Computed values

Calculations on HfNdSbO₆ [#149] (temperature: 300, grain: 20, mass of: Nd, mass: 45.0) with Boltzmann equation in r2SCAN, with Nd's mass set to 45 yield a κ_l,avg (300 K, BTE, r2SCAN, mass of one element modified) of 7.87 W/mK, a phonon thermal conductivity κ_ph in the highest-κ direction at room temperature, from the Boltzmann equation with r2SCAN and a modified mass for one element of 8.80 W/mK, a minimum over directions of the lattice thermal conductivity κ_l at room temperature from r2SCAN Boltzmann transport with mass substitution on one element of 6.02 W/mK, a ratio of maximum to minimum directional lattice thermal conductivity at room temperature from the Boltzmann transport equation with r2SCAN and an altered atomic mass for one element of 1.46, an orientationally averaged lattice thermal conductivity κ_l at room temperature with monoisotopic elements and mass substitution on one species (Peierls–Boltzmann equation, r2SCAN) of 7.91 W/mK and a mean fractional linewidth ⟨Γ/ω⟩ at room temperature from the phonon BTE (r2SCAN, one element assigned a different mass) of 1.41 %.

Calculations on PbBAsO₅ [#144] (temperature: 300, mass of: Pb, mass: 75.0) with Boltzmann equation in r2SCAN, with Pb's mass set to 75 yield a κ_l,avg (300 K, BTE, r2SCAN, mass of one element modified) of 1.27 W/mK, a phonon thermal conductivity κ_ph in the highest-κ direction at room temperature, from the Boltzmann equation with r2SCAN and a modified mass for one element of 2.28 W/mK, a minimum over directions of the lattice thermal conductivity κ_l at room temperature from r2SCAN Boltzmann transport with mass substitution on one element of 0.77 W/mK, a ratio of maximum to minimum directional lattice thermal conductivity at room temperature from the Boltzmann transport equation with r2SCAN and an altered atomic mass for one element of 2.98, an orientationally averaged lattice thermal conductivity κ_l at room temperature with monoisotopic elements and mass substitution on one species (Peierls–Boltzmann equation, r2SCAN) of 1.29 W/mK and a mean fractional linewidth ⟨Γ/ω⟩ at room temperature from the phonon BTE (r2SCAN, one element assigned a different mass) of 6.31 %.

Calculations on MgHgTe₂ (magnesium mercury telluride) [#122] (temperature: 300, mass of: Mg, mass: 200.6) with Boltzmann equation in r2SCAN, with Mg's mass set to 200.6 yield a κ_l,avg (300 K, BTE, r2SCAN, mass of one element modified) of 1.15 W/mK, a phonon thermal conductivity κ_ph in the highest-κ direction at room temperature, from the Boltzmann equation with r2SCAN and a modified mass for one element of 1.18 W/mK, a minimum over directions of the lattice thermal conductivity κ_l at room temperature from r2SCAN Boltzmann transport with mass substitution on one element of 1.14 W/mK, a ratio of maximum to minimum directional lattice thermal conductivity at room temperature from the Boltzmann transport equation with r2SCAN and an altered atomic mass for one element of 1.03, an orientationally averaged lattice thermal conductivity κ_l at room temperature with monoisotopic elements and mass substitution on one species (Peierls–Boltzmann equation, r2SCAN) of 1.16 W/mK and a mean fractional linewidth ⟨Γ/ω⟩ at room temperature from the phonon BTE (r2SCAN, one element assigned a different mass) of 3.62 %.

With Boltzmann equation in r2SCAN, with Sb's mass set to 300, we obtain for MgSb2O4 [P42/mbc] (temperature: 300, grain: 20, mass of: Sb, mass: 300.0) a κ_l,avg (300 K, BTE, r2SCAN, mass of one element modified) of 4.00 W/mK, a phonon thermal conductivity κ_ph in the highest-κ direction at room temperature, from the Boltzmann equation with r2SCAN and a modified mass for one element of 5.71 W/mK, a minimum over directions of the lattice thermal conductivity κ_l at room temperature from r2SCAN Boltzmann transport with mass substitution on one element of 3.15 W/mK, a ratio of maximum to minimum directional lattice thermal conductivity at room temperature from the Boltzmann transport equation with r2SCAN and an altered atomic mass for one element of 1.82, an orientationally averaged lattice thermal conductivity κ_l at room temperature with monoisotopic elements and mass substitution on one species (Peierls–Boltzmann equation, r2SCAN) of 4.08 W/mK and a mean fractional linewidth ⟨Γ/ω⟩ at room temperature from the phonon BTE (r2SCAN, one element assigned a different mass) of 1.87 %.

Calculations on wolframite-type TaInO₄ (temperature: 300, mass of: In, mass: 45.0) with Boltzmann equation in r2SCAN, with In's mass set to 45 yield a κ_l,avg (300 K, BTE, r2SCAN, mass of one element modified) of 12.35 W/mK, a phonon thermal conductivity κ_ph in the highest-κ direction at room temperature, from the Boltzmann equation with r2SCAN and a modified mass for one element of 15.82 W/mK, a minimum over directions of the lattice thermal conductivity κ_l at room temperature from r2SCAN Boltzmann transport with mass substitution on one element of 9.10 W/mK, a ratio of maximum to minimum directional lattice thermal conductivity at room temperature from the Boltzmann transport equation with r2SCAN and an altered atomic mass for one element of 1.74, an orientationally averaged lattice thermal conductivity κ_l at room temperature with monoisotopic elements and mass substitution on one species (Peierls–Boltzmann equation, r2SCAN) of 12.36 W/mK and a mean fractional linewidth ⟨Γ/ω⟩ at room temperature from the phonon BTE (r2SCAN, one element assigned a different mass) of 1.35 %.

Calculations on BaCu2O2 [I41/amd] (temperature: 300, mass of: O, mass: 64.0) with Boltzmann equation in r2SCAN, with O's mass set to 64 yield a κ_l,avg (300 K, BTE, r2SCAN, mass of one element modified) of 2.32 W/mK, a phonon thermal conductivity κ_ph in the highest-κ direction at room temperature, from the Boltzmann equation with r2SCAN and a modified mass for one element of 2.66 W/mK, a minimum over directions of the lattice thermal conductivity κ_l at room temperature from r2SCAN Boltzmann transport with mass substitution on one element of 1.66 W/mK, a ratio of maximum to minimum directional lattice thermal conductivity at room temperature from the Boltzmann transport equation with r2SCAN and an altered atomic mass for one element of 1.60, an orientationally averaged lattice thermal conductivity κ_l at room temperature with monoisotopic elements and mass substitution on one species (Peierls–Boltzmann equation, r2SCAN) of 2.33 W/mK and a mean fractional linewidth ⟨Γ/ω⟩ at room temperature from the phonon BTE (r2SCAN, one element assigned a different mass) of 2.85 %.

With Boltzmann equation in r2SCAN, with Cd's mass set to 65.4, we obtain for defect chalcopyrite Ga₂CdTe₄ (temperature: 300, grain: 20, mass of: Cd, mass: 65.4) a κ_l,avg (300 K, BTE, r2SCAN, mass of one element modified) of 4.11 W/mK, a phonon thermal conductivity κ_ph in the highest-κ direction at room temperature, from the Boltzmann equation with r2SCAN and a modified mass for one element of 4.81 W/mK, a minimum over directions of the lattice thermal conductivity κ_l at room temperature from r2SCAN Boltzmann transport with mass substitution on one element of 3.77 W/mK, a ratio of maximum to minimum directional lattice thermal conductivity at room temperature from the Boltzmann transport equation with r2SCAN and an altered atomic mass for one element of 1.28, an orientationally averaged lattice thermal conductivity κ_l at room temperature with monoisotopic elements and mass substitution on one species (Peierls–Boltzmann equation, r2SCAN) of 4.18 W/mK and a mean fractional linewidth ⟨Γ/ω⟩ at room temperature from the phonon BTE (r2SCAN, one element assigned a different mass) of 1.04 %.

With Boltzmann equation in r2SCAN, with Mg's mass set to 112.4, we obtain for MgAl2O4 spinel [Fd-3m] (temperature: 300, mass of: Mg, mass: 112.4) a κ_l,avg (300 K, BTE, r2SCAN, mass of one element modified) of 26.86 W/mK, a phonon thermal conductivity κ_ph in the highest-κ direction at room temperature, from the Boltzmann equation with r2SCAN and a modified mass for one element of 26.86 W/mK, a minimum over directions of the lattice thermal conductivity κ_l at room temperature from r2SCAN Boltzmann transport with mass substitution on one element of 26.86 W/mK, a ratio of maximum to minimum directional lattice thermal conductivity at room temperature from the Boltzmann transport equation with r2SCAN and an altered atomic mass for one element of 1.00, an orientationally averaged lattice thermal conductivity κ_l at room temperature with monoisotopic elements and mass substitution on one species (Peierls–Boltzmann equation, r2SCAN) of 28.78 W/mK and a mean fractional linewidth ⟨Γ/ω⟩ at room temperature from the phonon BTE (r2SCAN, one element assigned a different mass) of 0.90 %.

Calculations on spinel MgY₂Te₄ (temperature: 300, mass of: Mg, mass: 112.0) with Boltzmann equation in r2SCAN, with Mg's mass set to 112 yield a κ_l,avg (300 K, BTE, r2SCAN, mass of one element modified) of 3.09 W/mK, a phonon thermal conductivity κ_ph in the highest-κ direction at room temperature, from the Boltzmann equation with r2SCAN and a modified mass for one element of 3.09 W/mK, a minimum over directions of the lattice thermal conductivity κ_l at room temperature from r2SCAN Boltzmann transport with mass substitution on one element of 3.09 W/mK, a ratio of maximum to minimum directional lattice thermal conductivity at room temperature from the Boltzmann transport equation with r2SCAN and an altered atomic mass for one element of 1.00, an orientationally averaged lattice thermal conductivity κ_l at room temperature with monoisotopic elements and mass substitution on one species (Peierls–Boltzmann equation, r2SCAN) of 3.13 W/mK and a mean fractional linewidth ⟨Γ/ω⟩ at room temperature from the phonon BTE (r2SCAN, one element assigned a different mass) of 1.32 %.

Calculations on Mg3ZnSe4 [Pmn21] (temperature: 300, mass of: Zn, mass: 115.0) with Boltzmann equation in r2SCAN+rVV10, with Zn's mass set to 115 yield a κ_l,avg (300 K, BTE, r2SCAN, mass of one element modified) of 7.88 W/mK, a phonon thermal conductivity κ_ph in the highest-κ direction at room temperature, from the Boltzmann equation with r2SCAN and a modified mass for one element of 8.30 W/mK, a minimum over directions of the lattice thermal conductivity κ_l at room temperature from r2SCAN Boltzmann transport with mass substitution on one element of 7.26 W/mK, a ratio of maximum to minimum directional lattice thermal conductivity at room temperature from the Boltzmann transport equation with r2SCAN and an altered atomic mass for one element of 1.14, an orientationally averaged lattice thermal conductivity κ_l at room temperature with monoisotopic elements and mass substitution on one species (Peierls–Boltzmann equation, r2SCAN) of 8.31 W/mK and a mean fractional linewidth ⟨Γ/ω⟩ at room temperature from the phonon BTE (r2SCAN, one element assigned a different mass) of 0.83 %.

With Boltzmann equation in r2SCAN+rVV10, with Ga's mass set to 28, we obtain for CuZn₂GaTe₄ (copper zinc gallium telluride) [#121] (temperature: 300, mass of: Ga, mass: 28.0) a κ_l,avg (300 K, BTE, r2SCAN, mass of one element modified) of 12.72 W/mK, a phonon thermal conductivity κ_ph in the highest-κ direction at room temperature, from the Boltzmann equation with r2SCAN and a modified mass for one element of 12.75 W/mK, a minimum over directions of the lattice thermal conductivity κ_l at room temperature from r2SCAN Boltzmann transport with mass substitution on one element of 12.71 W/mK, a ratio of maximum to minimum directional lattice thermal conductivity at room temperature from the Boltzmann transport equation with r2SCAN and an altered atomic mass for one element of 1.00, an orientationally averaged lattice thermal conductivity κ_l at room temperature with monoisotopic elements and mass substitution on one species (Peierls–Boltzmann equation, r2SCAN) of 13.13 W/mK and a mean fractional linewidth ⟨Γ/ω⟩ at room temperature from the phonon BTE (r2SCAN, one element assigned a different mass) of 0.97 %.

With Boltzmann equation in r2SCAN+rVV10, with In's mass set to 300, we obtain for TlSe-type InTlS₂ [#140] (temperature: 300, grain: 20, mass of: In, mass: 300.0) a κ_l,avg (300 K, BTE, r2SCAN, mass of one element modified) of 0.81 W/mK, a phonon thermal conductivity κ_ph in the highest-κ direction at room temperature, from the Boltzmann equation with r2SCAN and a modified mass for one element of 1.57 W/mK, a minimum over directions of the lattice thermal conductivity κ_l at room temperature from r2SCAN Boltzmann transport with mass substitution on one element of 0.42 W/mK, a ratio of maximum to minimum directional lattice thermal conductivity at room temperature from the Boltzmann transport equation with r2SCAN and an altered atomic mass for one element of 3.74, an orientationally averaged lattice thermal conductivity κ_l at room temperature with monoisotopic elements and mass substitution on one species (Peierls–Boltzmann equation, r2SCAN) of 0.81 W/mK and a mean fractional linewidth ⟨Γ/ω⟩ at room temperature from the phonon BTE (r2SCAN, one element assigned a different mass) of 6.74 %.